{"compound": "Hf0.5Zr0.5O2:La,F (P21/c monoclinic) with 3.12% cation-site La and 1.56% anion-site F", "system": "stress-free, one quasi-random Zr16Hf15LaO63F cell", "method": "r2SCAN+rVV10", "Bader charge of La (average) [e]": 2.16, "Bader charge of Hf (average) [e]": 2.72, "Bader charge of Zr (average) [e]": 2.68, "Bader charge of O (average) [e]": -1.35, "Bader charge of F (average) [e]": -0.80}
{"compound": "ethylenediamine-assisted hydrolysis of the Si–N bond in the silicon nitride cluster model Si(NH2)3-NHSiH3 in aqueous solution", "system": "3 further explicit waters, etchant at 1 mol/L, associative path", "method": "ωB97M-V/C-PCM//B3LYP-D4", "remark": "this method missed its lab check", "Gibbs free energy of the third intermediate (adduct) relative to the separated reactants at 25 °C [kJ/mol]": 6.1, "Gibbs free energy change at 25 °C from the separated reactants to transition state 4 (H-transfer step) [kJ/mol]": 79.6, "ΔG of adduct intermediate IM4 with respect to the separate reactants at 25 °C [kJ/mol]": 66.3, "free energy of intermediate 5 (adduct) at 25 °C with respect to the separated reactants [kJ/mol]": 38.4, "Gibbs free energy of TS6 (Si-N bond cleavage) relative to the separated reactants at 25 °C [kJ/mol]": 51.5, "ΔG of the product complex vs. separated reactants (25 °C) [kJ/mol]": -9.5}
{"compound": "single Mo adatom on Cu(100) with 0.25 ML Au substituted into the top layer", "method": "transition-state theory on r2SCAN+rVV10", "remark": "not checked against measurements; the adatom is metastable, as it's lower once it enters or rearranges the surface; the added element's arrangement is assumed", "site-to-site jump frequency per path along the easiest direction at 25 °C [s⁻¹]": 520000, "site-to-site jump frequency per path along the easiest direction at 100 °C [s⁻¹]": 1.3e+07, "site-to-site jump frequency per path along the easiest direction at 250 °C [s⁻¹]": 5.2e+08, "site-to-site jump frequency per path along the easiest direction at 400 °C [s⁻¹]": 4e+09}
{"compound": "reaction FeI2(CO)(g) → FeI2(g) + CO(g)", "method": "PBE0-D3(BJ)//ωB97X-D3(BJ)", "remark": "not checked against measurements", "bond dissociation energy at 0 K [eV]": 0.65}
{"compound": "layered hexagonal (held flat) GaN with Sc on 33.3% of the cation sites, with the dopants filling adjacent basal planes in turn", "system": "stress-free, Ga32Sc16N48 cell", "method": "DFT (PBEsol)", "remark": "not checked against measurements", "relative energy with respect to the wurtzite phase [meV per formula unit]": 209.1}
{"compound": "a-InGaZnO (In:Ga:Zn = 3:1:1)", "system": "O atom (neighbours Zn at 2.02 Å (which has 4 O), In at 2.06 Å (4 O), In at 2.22 Å (6 O), Zn at 2.22 Å (5 O); 2.63 Å from the defect) at an O vacancy holding two H (charge 0; as two H on metals; the missing O was bonded to 1 In and 3 Zn; nearest metals Zn at 1.9 Å, Zn at 2.1 Å, In at 2.1 Å, Zn at 2.8 Å and Zn at 3.3 Å)", "method": "HSE06 ΔSCF on r2SCAN geometries", "remark": "not checked against measurements; a learned potential made the glass", "oxygen 1s core-level binding energy minus its mean value in the film without defects [eV]": -0.01}
{"compound": "conversion of [Ca(H2O)8]²⁺ to [CaCl(H2O)6]⁺ in water by uptake of one Cl⁻ ion and loss of 2 H2O", "method": "ωB97M-V/SMD//B3LYP-D4 with 12 explicit outer waters", "remark": "this method missed its lab check; the method's mean absolute error on like measurements is 1.8 log units", "lg K for complex formation at 25 °C": -1.3, "standard Gibbs energy of reaction (ΔrG°) at 25 °C [kJ/mol]": 7.5}
{"compound": "β-Si3N4(0001) surface with 6.0 NH2/nm² and 6.0 NH/nm²", "system": "reaction N-H* + SiH(NMe2)3 → N-Si(NMe2)3* + H2 (first ligand exchange), 1.50 nm² cell", "method": "rev-vdW-DF2//r2SCAN+rVV10", "remark": "r2SCAN+rVV10 missed its lab check on barriers; includes a rearrangement after desorption", "overall reaction barrier, maximum energy rise from any state to a subsequent state, including product desorption [eV]": 1.98}